Calculated properties

At the PBEsol ΔSCF on r²SCAN+rVV10 geometries level, a surface Zn atom (bonded to 3 O, and to Cl of the adsorbate; level with the adsorbate-free surface's top heavy atom; Zn-O 1.94 to 2.08 Å, Zn-adsorbate Cl 2.29 Å) beside reacted HCl (split into Cl (on Zn) and H (on O)) on bare wurtzite ZnO(10-10) surface (areal coverage of 0.75 per square nanometer) (remark: its lab check passed, but had no case like this; its calibration, in a metal, may not carry over; other products may be lower) shows a Zn 2p3/2 binding energy (referenced to the vacuum level of the adsorbate-free surface, calibrated to one measured line) of 1026.87 eV.